Calculated properties

We ran DFT (PBE) on a sheet of BiSbSeTe2 (remark: doubtful) and found that its electron affinity is 3.28 eV. We ran PET-MAD-S 1.6 (machine-learned potential) on ordered CdS0.5Se0.5 (P3m1) and found that its mean atomic volume is 27.0 Å3/atom. We ran DFT (PBE) on NaCl and found that its longitudinal acoustic velocity (polycrystalline average) is 4.502 km/s, its transverse wave speed cT in a polycrystalline solid is 2.595 km/s and its θD from elastic constants is 301.5 K. Experimentally, it has a longitudinal speed of sound of 4.6 km/s (halite), a transverse speed of sound of 2.591 km/s (NaCl structure, polycrystal, derived from elastic constants and density, VRH average) and a Debye temperature of 281 K (representative value). We ran GFN1-xTB (tight binding) on a V_S^{0} center in WNbS2Se2 (P-6m2) (simulation box of 24 atoms) (remark: doubtful: the average over energy may be far from the value at the Fermi level itself, and can even change the other way) and found that its D(E) averaged from about 0.4 eV below to about 0.4 eV above EF is 0.658 states/eV per atom. We ran r2SCAN meta-GGA on LuYGe2O7 (C2) and found that its formation energy is -2.86 eV atom⁻¹. When ZnInCdPt (P4mm) is calculated with revPBE, the D(E) averaged from about 0.4 eV below to about 0.4 eV above EF is 0.257 states/eV per atom. We ran DFT (PBE) on the rutile GeO2(110) surface (9.5 Å thick film) and found that its average distance from each atom to its closest neighbor is 1.871 Å, its slab thickness d between the centres of the outermost atoms is 8.812 Å and its shortest nearest-neighbor distance is 1.819 Å. When WGeSi (Cmcm) is calculated with DFT (PBE), the a-axis lattice constant is 4.654 Å, the cell length b is 8.073 Å, the lattice parameter c is 4.647 Å, the calculated density is 10.82 g cm⁻³, the average distance from each atom to its closest neighbor is 2.651 Å and the shortest nearest-neighbor distance is 2.651 Å.